A Ta atom (in Cl4Ta; bonded to 4 Cl, and to 2 O of the surface) of reacted TaCl5 (split into Cl4Ta (on In and O) and Cl (on Ga)) on amorphous InGaZnO4 with 6.9 OH per nm² (coverage 0.86 per nm²) was studied in r2SCAN+rVV10 (remark: one small patch, and a learned potential made the glass; the surface is metastable, as it has a lower form; other products may be lower), where its minimum bond distance r_min(Ta–Cl) equals 2.35 angstrom, its largest bonded Ta–Cl distance equals 2.52 angstrom, its shortest adsorbate–surface Ta–O distance equals 1.86 angstrom, its length of the longest bond from tantalum to surface oxygen equals 2.02 angstrom and its vertical position with respect to the top non-H surface atom prior to adsorption equals 0.8 angstrom. Within r2SCAN+rVV10, a Ta atom (in Cl4Ta; bonded to 4 Cl, and to 3 Ir of the surface) of the adsorbed product of the step TaCl5 → TaCl4* + Cl* on clean Ir(111) (coverage 0.98 per nm²) (remark: the product may have lower forms) is found to have a minimum bond distance r_min(Ta–Cl) of 2.29 angstrom, a largest bonded Ta–Cl distance of 2.44 angstrom, a shortest adsorbate–surface Ta–Ir distance of 2.39 angstrom, a length of the longest bond from tantalum to surface iridium of 3.21 angstrom and a vertical position with respect to the top non-H surface atom prior to adsorption of 2.3 angstrom. A Ta atom (bonded to 5 Cl, and to O of the surface) of intact adsorbed TaCl5 on amorphous Al2O3 with 7.2 F per nm² (coverage 0.90 per nm²) was studied in r2SCAN+rVV10 (remark: one small patch, and a learned potential made the glass; the surface is metastable, as it has a lower form; a bond of the surface opens), where its minimum bond distance r_min(Ta–Cl) equals 2.25 angstrom, its largest bonded Ta–Cl distance equals 2.72 angstrom, its interatomic distance of the Ta-O bond (adsorbate to substrate) equals 1.86 angstrom and its vertical position with respect to the top non-H surface atom prior to adsorption equals 1.2 angstrom.